compound & symmetry & case & method & result \\
\hline
Co5Ti4Mg & R-3m, rhombohedral & (11-20)-oriented surface & DFT-PBEsol & surface energy σ 2.01 J/m² \\
AlSiS & Cmcm, orthorhombic & - & DFT-HSE06 & calculated direct band gap 1.33 eV \\
Zr5HfN6 & P63/mcm, hexagonal & - & DFT-r2SCAN & elastic shear modulus 179 GPa; Young modulus 436 GPa \\
C9H11O2N3S & Cc, monoclinic & - & r2SCAN+D4 & cell volume per atom 9.3 Å³/atom \\
Ca2CdP2 & Cmc21 & - & DFT-r2SCAN & elastic shear modulus 34 GPa; Young modulus 84 GPa \\
σ-nickel pyrophosphate & - & - & r2SCAN+U+rVV10 & net magnetization 0.00 μ_B/atom \\
CuSbS & Pnma, orthorhombic & - & DFT-r2SCAN & cell volume per atom 22.5 Å³/atom \\
monoclinic iron(III) niobate & P2/c, monoclinic & - & DFT-r2SCAN & maximum on-site magnetic moment 3.88 Bohr magnetons; saturation magnetization 0.00 T; lowest energy among non-FM spin configurations, referenced to FM -29 meV per magnetic atom \\
Zn2ZrO4 & P4322 & - & DFT-r2SCAN & formation enthalpy -2.45 eV per atom \\
NdPt2In7 & I4/mmm & (100) surface & r2SCAN+rVV10 & E_vac − EF 4.34 eV \\
hexagonal LiZnSb & P63mc & - & DFT-r2SCAN & cell volume per atom 20.2 Å³/atom \\
Cu3Ta & P4/mmm, tetragonal & - & DFT-r2SCAN & net magnetization 0.00 μ_B/atom \\